Relaxed structures from a DFT study of NH2 adsorbed on Ge(111), with one H on each top Ge atom

They can include metastable forms and reference structures, such as a clean host or a free molecule. Learned potentials proposed many of the starting structures, and made any amorphous part.

A slab (Ge54H20N, net moment 1 μB), relaxed in r2SCAN+rVV10 with the first 27 atoms held:
75
Lattice="11.9997 0 0 -5.9999 10.3921 0 0 0 27" pbc="T T F"
H 0 0 5
H 4 0 5
H 8 0 5
H -2 3.464 5
H 2 3.464 5
H 6 3.464 5
H -4 6.928 5
H 0 6.928 5
H 4 6.928 5
Ge 0 0 6.541
Ge 4 0 6.541
Ge 8 0 6.541
Ge -2 3.464 6.541
Ge 2 3.464 6.541
Ge 6 3.464 6.541
Ge -4 6.928 6.541
Ge 0 6.928 6.541
Ge 4 6.928 6.541
Ge 0 2.309 7.358
Ge 4 2.309 7.358
Ge 8 2.309 7.358
Ge -2 5.773 7.358
Ge 2 5.773 7.358
Ge 6 5.773 7.358
Ge -4 9.237 7.358
Ge 0 9.237 7.358
Ge 4 9.237 7.358
Ge -0.011 2.3 9.804
Ge 4.015 2.302 9.804
Ge 8.002 2.321 9.801
Ge -1.999 5.782 9.793
Ge 2 5.774 9.774
Ge 6.002 5.782 9.793
Ge -3.998 9.239 9.795
Ge 0.022 9.226 9.796
Ge 3.981 9.225 9.796
Ge 6.025 1.139 10.628
Ge 9.981 1.139 10.629
Ge 2.004 1.156 10.612
Ge 0.008 4.622 10.582
Ge 3.996 4.624 10.582
Ge 8.002 4.63 10.618
Ge -1.99 8.092 10.609
Ge 2.003 8.067 10.648
Ge 5.997 8.093 10.609
Ge 0.034 4.671 13.008
Ge 3.976 4.669 13.008
Ge -1.986 8.082 13.049
Ge 5.996 8.082 13.049
Ge 2.006 1.172 13.055
Ge 5.969 1.206 13.079
Ge 10.045 1.209 13.079
Ge 8.003 4.63 13.059
Ge 2.008 8.192 13.135
Ge -1.939 3.537 13.811
Ge 2.005 3.493 13.818
Ge 5.948 3.534 13.809
Ge -3.994 6.943 13.833
Ge 0.035 6.954 13.824
Ge 3.979 6.952 13.822
Ge -5.982 10.389 13.849
Ge -2.003 10.389 13.849
Ge 8.007 0.742 14.318
N 2.006 9.436 15.168
H -1.916 3.541 15.353
H 2.007 3.508 15.36
H 5.928 3.541 15.351
H -3.992 6.944 15.376
H -0.026 6.893 15.369
H 4.042 6.892 15.367
H -5.978 10.383 15.395
H -2.004 10.383 15.395
H 8.004 1.751 15.496
H 1.182 9.272 15.741
H 2.83 9.27 15.74

A slab (Ge54H20N, net moment 1 μB), relaxed in r2SCAN+rVV10 with the first 27 atoms held:
75
Lattice="11.9997 0 0 -5.9999 10.3921 0 0 0 27" pbc="T T F"
H 0 0 5
H 4 0 5
H 8 0 5
H -2 3.464 5
H 2 3.464 5
H 6 3.464 5
H -4 6.928 5
H 0 6.928 5
H 4 6.928 5
Ge 0 0 6.541
Ge 4 0 6.541
Ge 8 0 6.541
Ge -2 3.464 6.541
Ge 2 3.464 6.541
Ge 6 3.464 6.541
Ge -4 6.928 6.541
Ge 0 6.928 6.541
Ge 4 6.928 6.541
Ge 0 2.309 7.358
Ge 4 2.309 7.358
Ge 8 2.309 7.358
Ge -2 5.773 7.358
Ge 2 5.773 7.358
Ge 6 5.773 7.358
Ge -4 9.237 7.358
Ge 0 9.237 7.358
Ge 4 9.237 7.358
Ge -0.012 2.295 9.806
Ge 4.016 2.296 9.805
Ge 8.002 2.307 9.803
Ge -2.004 5.774 9.794
Ge 2.003 5.751 9.776
Ge 6.008 5.775 9.794
Ge -3.999 9.238 9.795
Ge -0.002 9.234 9.789
Ge 4.006 9.234 9.789
Ge 2.004 1.156 10.613
Ge 0.002 4.618 10.594
Ge 4.006 4.619 10.595
Ge 8.003 4.616 10.624
Ge -2 8.083 10.614
Ge 2.003 8.074 10.566
Ge 6.004 8.083 10.62
Ge 6.024 1.135 10.65
Ge 9.982 1.135 10.652
Ge 2.003 1.171 13.05
Ge 0.027 4.657 13.02
Ge 3.988 4.664 13.021
Ge 2.013 8.133 12.975
Ge 5.995 1.148 13.106
Ge 10.024 1.152 13.107
Ge 8.005 4.604 13.066
Ge -2.004 8.087 13.055
Ge 6.013 8.089 13.062
Ge -1.948 3.495 13.819
Ge 2.01 3.492 13.818
Ge 5.959 3.493 13.815
Ge 8.005 6.916 13.84
Ge 0.034 6.974 13.797
Ge 3.981 6.977 13.815
Ge 0.027 0.001 13.862
Ge 3.986 0.001 13.851
Ge 8.017 0.598 14.42
H 8.016 1.85 15.345
H 0.057 6.951 15.342
H -1.918 3.523 15.36
H 2.01 3.499 15.36
H 5.934 3.519 15.357
H -3.988 6.923 15.382
H 3.96 6.938 15.355
H -5.942 10.384 15.401
H -2.035 10.377 15.393
H 1.797 8.798 15.57
N 2.158 9.723 15.76
H 1.756 10.064 16.625

A slab (Ge54H20N, net moment 1 μB), relaxed in r2SCAN+rVV10 with the first 27 atoms held:
75
Lattice="11.9997 0 0 -5.9999 10.3921 0 0 0 27" pbc="T T F"
H 0 0 5
H 4 0 5
H 8 0 5
H -2 3.464 5
H 2 3.464 5
H 6 3.464 5
H -4 6.928 5
H 0 6.928 5
H 4 6.928 5
Ge 0 0 6.541
Ge 4 0 6.541
Ge 8 0 6.541
Ge -2 3.464 6.541
Ge 2 3.464 6.541
Ge 6 3.464 6.541
Ge -4 6.928 6.541
Ge 0 6.928 6.541
Ge 4 6.928 6.541
Ge 0 2.309 7.358
Ge 4 2.309 7.358
Ge 8 2.309 7.358
Ge -2 5.773 7.358
Ge 2 5.773 7.358
Ge 6 5.773 7.358
Ge -4 9.237 7.358
Ge 0 9.237 7.358
Ge 4 9.237 7.358
Ge 0.001 2.31 9.794
Ge 4.002 2.308 9.789
Ge 8.003 2.31 9.794
Ge -1.998 5.772 9.795
Ge 2.004 5.773 9.797
Ge 6 5.774 9.797
Ge -3.999 9.234 9.795
Ge 0.003 9.234 9.795
Ge 4.002 9.234 9.798
Ge 2.006 1.153 10.601
Ge 6.002 1.153 10.601
Ge 10.003 1.152 10.612
Ge 0.004 4.618 10.613
Ge 4.004 4.617 10.612
Ge 8.002 4.618 10.613
Ge -1.996 8.081 10.609
Ge 2.007 8.079 10.621
Ge 6 8.079 10.622
Ge 2.01 1.159 13.036
Ge 6 1.159 13.037
Ge -1.995 8.079 13.048
Ge 10.005 1.156 13.054
Ge 0.009 4.618 13.053
Ge 4.004 4.644 13.063
Ge 8 4.618 13.054
Ge 2.028 8.072 13.072
Ge 5.981 8.071 13.073
Ge 0.017 0.001 13.818
Ge 7.995 0 13.818
Ge -1.994 3.466 13.831
Ge 2.015 3.462 13.826
Ge 5.997 3.463 13.827
Ge -3.997 6.931 13.83
Ge 0.01 6.93 13.83
Ge -1.994 10.391 13.822
Ge 4.006 6.936 13.958
H 0.05 0.04 15.364
H 4.008 0.003 15.366
H 7.968 0.038 15.364
H 2.005 3.443 15.37
H 6.011 3.444 15.37
H -1.992 3.461 15.376
H -3.98 6.924 15.375
H -0.003 6.924 15.375
H 4.058 9.488 16.308
N 3.988 8.478 16.359
H 3.13 8.251 16.846
H 4.764 8.141 16.915

A slab (Ge54H20N, net moment 1 μB), relaxed in r2SCAN+rVV10 with the first 27 atoms held:
75
Lattice="11.9997 0 0 -5.9999 10.3921 0 0 0 27" pbc="T T F"
H 0 0 5
H 4 0 5
H 8 0 5
H -2 3.464 5
H 2 3.464 5
H 6 3.464 5
H -4 6.928 5
H 0 6.928 5
H 4 6.928 5
Ge 0 0 6.541
Ge 4 0 6.541
Ge 8 0 6.541
Ge -2 3.464 6.541
Ge 2 3.464 6.541
Ge 6 3.464 6.541
Ge -4 6.928 6.541
Ge 0 6.928 6.541
Ge 4 6.928 6.541
Ge 0 2.309 7.358
Ge 4 2.309 7.358
Ge 8 2.309 7.358
Ge -2 5.773 7.358
Ge 2 5.773 7.358
Ge 6 5.773 7.358
Ge -4 9.237 7.358
Ge 0 9.237 7.358
Ge 4 9.237 7.358
Ge -0.005 2.312 9.794
Ge 4.001 2.283 9.767
Ge 8.008 2.312 9.794
Ge -1.999 5.775 9.795
Ge 1.999 5.774 9.792
Ge 6.003 5.774 9.792
Ge -4.014 9.223 9.806
Ge 0.017 9.224 9.806
Ge 4.002 9.244 9.808
Ge 4.002 4.6 10.549
Ge 2.002 1.154 10.584
Ge 6.003 1.155 10.584
Ge 10.002 1.159 10.638
Ge 0.002 4.621 10.614
Ge 8.003 4.621 10.615
Ge -1.997 8.084 10.613
Ge 2.027 8.07 10.659
Ge 5.979 8.071 10.66
Ge 2.018 1.186 13.006
Ge 5.991 1.187 13.006
Ge 4.004 4.617 12.956
Ge 10.003 1.157 13.086
Ge 0.003 4.625 13.055
Ge 8.004 4.626 13.056
Ge -1.994 8.1 13.053
Ge 1.994 8.102 13.121
Ge 6.018 8.105 13.121
Ge 4.005 0.031 13.808
Ge 0.046 0.053 13.842
Ge 7.961 0.05 13.839
Ge -1.996 3.472 13.842
Ge 2.029 3.492 13.802
Ge 5.98 3.493 13.801
Ge -3.979 6.931 13.853
Ge -0.009 6.93 13.853
Ge 4.007 7.463 14.358
H 4.011 6.094 15.081
H 2.06 3.474 15.344
H 5.952 3.474 15.343
H 4.007 0.043 15.351
H 0.163 0.138 15.373
H 7.85 0.134 15.371
H -1.993 3.487 15.384
H -3.952 6.916 15.397
H -0.032 6.914 15.396
N 4.008 8.767 15.719
H 3.194 8.672 16.318
H 4.825 8.668 16.315

A slab (Ge54H20N, net moment 1 μB), relaxed in r2SCAN+rVV10 with the first 27 atoms held:
75
Lattice="11.9997 0 0 -5.9999 10.3921 0 0 0 27" pbc="T T F"
H 0 0 5
H 4 0 5
H 8 0 5
H -2 3.464 5
H 2 3.464 5
H 6 3.464 5
H -4 6.928 5
H 0 6.928 5
H 4 6.928 5
Ge 0 0 6.541
Ge 4 0 6.541
Ge 8 0 6.541
Ge -2 3.464 6.541
Ge 2 3.464 6.541
Ge 6 3.464 6.541
Ge -4 6.928 6.541
Ge 0 6.928 6.541
Ge 4 6.928 6.541
Ge 0 2.309 7.358
Ge 4 2.309 7.358
Ge 8 2.309 7.358
Ge -2 5.773 7.358
Ge 2 5.773 7.358
Ge 6 5.773 7.358
Ge -4 9.237 7.358
Ge 0 9.237 7.358
Ge 4 9.237 7.358
Ge 0.002 2.308 9.795
Ge 4.001 2.31 9.795
Ge 8.004 2.308 9.794
Ge -1.997 5.77 9.794
Ge 2.004 5.773 9.797
Ge 6 5.773 9.798
Ge -4 9.235 9.795
Ge 0.002 9.236 9.789
Ge 4.002 9.233 9.797
Ge 2.005 1.152 10.608
Ge 6.003 1.151 10.601
Ge 10.005 1.151 10.612
Ge 0.006 4.616 10.612
Ge 4.004 4.62 10.622
Ge 8.003 4.617 10.613
Ge -1.995 8.081 10.601
Ge 2.004 8.08 10.611
Ge 6.001 8.078 10.622
Ge 6.01 1.144 13.036
Ge 2.006 1.151 13.047
Ge -1.986 8.079 13.036
Ge 10.006 1.147 13.053
Ge 0.01 4.617 13.053
Ge 4.01 4.638 13.073
Ge 8.008 4.614 13.055
Ge 2.03 8.065 13.062
Ge 5.987 8.064 13.073
Ge 6.005 3.448 13.819
Ge -1.988 3.457 13.831
Ge 2.014 3.459 13.83
Ge -3.984 6.931 13.819
Ge 0.014 6.93 13.826
Ge -5.989 10.382 13.83
Ge -1.99 10.386 13.822
Ge 2.005 10.379 13.826
Ge 4.017 6.918 13.955
H 0.016 0.004 15.375
H 7.998 0.005 15.37
H 2.004 3.448 15.375
H 6.025 3.4 15.365
H -1.988 3.457 15.375
H -3.933 6.938 15.365
H -0.006 6.927 15.37
H -1.983 10.382 15.366
H 6.242 5.632 16.322
N 5.363 6.135 16.358
H 4.701 5.566 16.871
H 5.516 6.989 16.882

A slab (Ge54H20N, net moment 1 μB), relaxed in r2SCAN+rVV10 with the first 27 atoms held:
75
Lattice="11.9997 0 0 -5.9999 10.3921 0 0 0 27" pbc="T T F"
H 0 0 5
H 4 0 5
H 8 0 5
H -2 3.464 5
H 2 3.464 5
H 6 3.464 5
H -4 6.928 5
H 0 6.928 5
H 4 6.928 5
Ge 0 0 6.541
Ge 4 0 6.541
Ge 8 0 6.541
Ge -2 3.464 6.541
Ge 2 3.464 6.541
Ge 6 3.464 6.541
Ge -4 6.928 6.541
Ge 0 6.928 6.541
Ge 4 6.928 6.541
Ge 0 2.309 7.358
Ge 4 2.309 7.358
Ge 8 2.309 7.358
Ge -2 5.773 7.358
Ge 2 5.773 7.358
Ge 6 5.773 7.358
Ge -4 9.237 7.358
Ge 0 9.237 7.358
Ge 4 9.237 7.358
Ge 0 2.308 9.794
Ge 4.003 2.31 9.794
Ge 8.002 2.308 9.795
Ge -1.999 5.77 9.794
Ge 2.003 5.772 9.798
Ge 6 5.773 9.797
Ge -3.998 9.236 9.789
Ge 0.004 9.235 9.795
Ge 4.002 9.233 9.797
Ge 2.004 1.151 10.6
Ge 6.003 1.152 10.609
Ge 10.002 1.151 10.612
Ge 0.004 4.616 10.613
Ge 4.003 4.62 10.621
Ge 8.001 4.616 10.613
Ge -1.998 8.081 10.601
Ge 2.007 8.078 10.622
Ge 6.003 8.08 10.612
Ge 2.001 1.144 13.036
Ge 6.005 1.151 13.048
Ge -2.005 8.08 13.036
Ge 10.004 1.147 13.053
Ge 0.001 4.613 13.056
Ge 4 4.639 13.072
Ge 8 4.618 13.053
Ge 2.021 8.064 13.074
Ge 5.979 8.066 13.063
Ge 2.008 3.448 13.818
Ge 5.998 3.46 13.829
Ge 10 3.457 13.831
Ge -4.001 6.93 13.827
Ge -0.005 6.931 13.819
Ge -5.991 10.38 13.826
Ge -1.996 10.386 13.822
Ge 2.003 10.382 13.831
Ge 3.995 6.918 13.956
H 0.02 0.007 15.37
H 8.002 0.005 15.375
H 1.995 3.4 15.364
H 6.011 3.448 15.374
H -1.994 3.457 15.375
H -3.977 6.928 15.37
H -0.054 6.937 15.365
H -1.999 10.382 15.366
H 1.756 5.648 16.301
N 2.644 6.134 16.355
H 3.29 5.546 16.867
H 2.5 6.982 16.89
